{"formula": "Pt₂SSe₃", "case": "two-dimensional (2D) nanosheet", "xc": "r2SCAN", "remark": "doubtful", "average electron effective mass [m_0]": 0.39}
{"formula": "Gd₃CeO₄", "sg": "Amm2, no. 38", "case": "under an applied pressure of 15 GPa", "xc": "r2SCAN", "Fermi-level density of states [states/eV per atom]": 0.630, "near-E_F spin polarization [%]": 71.87, "maximum local spin moment [μ_B]": 6.980}